rev-vdW-DF2 run on hexagonal Pt2Sn3 [P63/mmc] finished: density of states N(E) averaged over approximately E_F ± 0.4 eV = 0.365 states/eV per atom
PBEsol run on tetragonal Fe11Co5 [P4/mmm], neutral vacant Fe site (site 2 of 4), supercell size: 32 atoms finished: density of states N(E) averaged over approximately E_F ± 0.4 eV = 0.701 states/eV per atom, spin polarization around the Fermi energy = -12.92 %, total spin magnetic moment of the cell = 70.6 μB, largest local magnetic moment (spin contribution) = 2.738 μB
HSE06 run on orthorhombic V12NiSi3 [Pmmm], neutral Si-on-vanadium antisite defect (site 1 of 5), supercell size: 32 atoms finished: density of states N(E) averaged over approximately E_F ± 0.4 eV = 0.691 states/eV per atom
mBEEF run on ScTe3, neutral vacant Te site (6-fold site) in a sheet, supercell size: 32 atoms finished: density of states N(E) averaged over approximately E_F ± 0.4 eV = 0.240 states/eV per atom
LAK run on tetragonal CrRh [P4/mmm], Rh-site Co, site fraction 1/16 finished: density of states N(E) averaged over approximately E_F ± 0.4 eV = 0.904 states/eV per atom
PBEsol run on trigonal Nb3Co8Al [P3m1], neutral vacant Nb site (next to 12 Co and 4 Nb), supercell size: 36 atoms finished: density of states N(E) averaged over approximately E_F ± 0.4 eV = 1.321 states/eV per atom, spin polarization around the Fermi energy = -12.93 %, total spin magnetic moment of the cell = 11.37 μB, largest local magnetic moment (spin contribution) = 0.742 μB
HSE06 run on Ba2LaTi2O7 [I4/mmm], neutral O vacancy (site 3 of 3), 24-atom cell finished: density of states N(E) averaged over approximately E_F ± 0.4 eV = 0.216 states/eV per atom
LDA run on tetragonal Ti9ZnIn2 [P4/mmm], neutral vacant Ti site (site 3 of 4), supercell size: 24 atoms finished: density of states N(E) averaged over approximately E_F ± 0.4 eV = 1.296 states/eV per atom
BEEF-vdW run on La8GeSe7 [I4/mmm], P substituting for Se (site 2 of 2), 1 in 14 finished: density of states N(E) averaged over approximately E_F ± 0.4 eV = 0.622 states/eV per atom
r2SCAN+rVV10 run on monoclinic NbW3S3Se5 [Pm] finished: density of states N(E) averaged over approximately E_F ± 0.4 eV = 0.235 states/eV per atom
PBEsol run on delta′-NbN [P63/mmc], Se substituting for N, 1 in 18 finished: density of states N(E) averaged over approximately E_F ± 0.4 eV = 0.241 states/eV per atom
N12 run on monoclinic Hf3Co7Ni2 [C2/m] finished: density of states N(E) averaged over approximately E_F ± 0.4 eV = 1.215 states/eV per atom, spin polarization around the Fermi energy = -26.78 %, largest local magnetic moment (spin contribution) = 0.894 μB
LDA run on orthorhombic Ti2As [Pnma], As-site Ga, site fraction 1/8 finished: density of states N(E) averaged over approximately E_F ± 0.4 eV = 0.932 states/eV per atom
HSE06 run on monoclinic Ti4TaRu [C2/m], Ti-site Zr (next to 1 Ru), site fraction 1/24 finished: density of states N(E) averaged over approximately E_F ± 0.4 eV = 0.701 states/eV per atom
r2SCAN+D3(BJ) run on monoclinic ZrSn2TeSSe4 [Cm] finished: density of states N(E) averaged over approximately E_F ± 0.4 eV = 0.155 states/eV per atom, alloy formation enthalpy from the Cm parent compounds ZrSn2S2Se4 and ZrSn2Te2Se4 = 16.82 meV/atom
GFN1-xTB (tight binding) run on Nb2WS4Se2, Se-site Sb in a sheet, site fraction 1/8 finished: density of states N(E) averaged over approximately E_F ± 0.4 eV = 0.757 states/eV per atom